Calculated properties

r²SCAN gives Ta on Si's site in β-Si3N4 (P63/m) (charge -1) (remark: the ground state's spin is unsure) a Bader charge of Si (mean over 2 atoms 3.1 Å from the defect's centre) of 3.09 e, a Bader charge of N (one atom 3.2 Å from the defect's centre) of -2.35 e, a Bader charge of Si (mean over 3 atoms 3.3 Å from the defect's centre) of 3.08 e, a Bader charge of N (one atom 3.4 Å from the defect's centre) of -2.32 e and a Bader charge of N (mean over 2 atoms 4.3 Å from the defect's centre) of -2.30 e. r2SCAN on r2SCAN+rVV10 geometries predicts that a Si atom (in C8H21N2Si; bonded to H and 2 N, and to Si of the surface) of reacted SiH2(NHtBu)2 (split into C8H21N2Si (on Si) and H (on Si)) on bare Si(100), with buckled dimers (p(2×2)) (coverage 0.42 per nm²) (remark: other products may be lower) has a Bader charge of Si (ground state) of 1.96 e, a Bader charge of Si (with the core hole, counting its charge) of 1.38 e and an adsorbate's gain of Bader electrons with the core hole (which overstates the charge transfer) of 0.72. r2SCAN on r2SCAN+rVV10 geometries predicts that a Si atom (bonded to H and 3 C) of intact adsorbed SiHMe3 on clean, distorted cubic TaN(100) surface (θ = 0.65 nm⁻²) (remark: the thin slab distorts; the surface is metastable, as it has a lower form; at best metastable, as a reacted form is lower; the hole is probably overscreened in this small cell) has a Bader charge of Si (with the core hole, counting its charge) of 1.70 e and an adsorbate's gain of Bader electrons with the core hole (which overstates the charge transfer) of 0.53. r2SCAN on r2SCAN+rVV10 geometries predicts that a surface Si atom (bonded to 2 Si and 4 Ti, and to Ti of the adsorbate; 0.1 Å below the adsorbate-free surface's top heavy atom) beside reacted TiCp(NMe2)3 (split into C6H18N3Ti (on Si and Ti) and C5H5 (on Ti)) on clean C54-TiSi2(001) (θ = 0.64 nm⁻²) (remark: the thin slab distorts; the surface is metastable, as it has a lower form; other products may be lower) has a Bader charge of Si (ground state) of -0.75 e and a Bader charge of Si (with the core hole, counting its charge) of -1.25 e. r2SCAN on r2SCAN+rVV10 geometries predicts that a surface Si atom (bonded to Si and 2 Ge, and to O of the adsorbate; 2.1 Å below the adsorbate-free surface's top heavy atom) beside reacted MoO2Cl2 (turned into Cl3MoO2 (with Cl from the slab, on Si)) on chlorine-passivated Si0.5Ge0.5(100)-2×1 surface (one Cl on each dimer atom) (θ = 0.82 nm⁻²) (remark: one random arrangement of the alloy; other products may be lower) has a Bader charge of Si (ground state) of 1.06 e and a Bader charge of Si (with the core hole, counting its charge) of 0.25 e.